Computed values

An In atom (neighbours O at 2.11, 2.14, 2.17, 2.20 and 2.26 Å; nearest metal In at 3.22 Å; 4.85 Å from the defect) at an O vacancy (charge +1; the missing O was bonded to 2 In, 1 Ga and 1 Zn; nearest metals Ga at 1.7 Å, In at 2.4 Å, Zn at 2.6 Å, In at 2.8 Å and Zn at 3.2 Å) in amorphous InGaZnO4 (a-InGaZnO4) was studied in LAK on r2SCAN geometries (remark: a learned potential made the glass; this form is never the stable one in HSE06), where its net s spin on the atom (in its PAW sphere) equals 0.003 electrons, its net p spin on the atom (in its PAW sphere) equals 0.001 electrons and its net d spin on the atom (in its PAW sphere) equals 0.000 electrons.